Simulation summary

Q: What does RPBE give for a near-interface Si dangling bond backed by three Si, HfO2 on Si(001) (0.6 Å into the Si from interface 1, the upper (001) face of Si against HfO2, total charge 0, reaction: Si-H + H′2 → Si-H′ + HH′) (remark: one path at one site in one model; an end point may not be fully relaxed; more than one step, with one saddle converged; the same calculation in HSE06 missed its lab check)?
A: The ETS − [E(neutral passivated site) + E(H2, gas)] is 2.75 eV.

Q: What does HSE06 give for a near-interface Ge dangling bond backed by three Ge, GeO2 on Ge(001) (1.5 Å into the Ge from interface 2, total charge 0, reaction: Ge-H + H′2 → Ge-H′ + HH′) (remark: one path at one site in one model; more than one step, with one saddle converged; not checked against measurements)?
A: The ETS − [E(neutral passivated site) + E(H2, gas)] is 2.23 eV.